Computed values

| compound | functional | remark | log10 of the upper-bound first-order rate constant (s⁻¹) in the high-pressure limit at 200 °C | log10 of the upper-bound first-order rate constant (s⁻¹) in the high-pressure limit at 300 °C | log10 of the upper-bound first-order rate constant (s⁻¹) in the high-pressure limit at 400 °C |
|---|---|---|---|---|---|
| gas-phase reaction Sb(NEtMe)3 → Sb(NEtMe)2 + NEtMe | a collision-limit estimate on PBE0-D3(BJ) | not checked against measurements | -2.8 | 1.3 | 4.2 |